Computed values

- Mg3Pd2AuGa3 (P-62m), In substituting for Mg, 1 in 9: SevenNet-l3i5 (machine-learned potential) energy of substitution 0.56 eV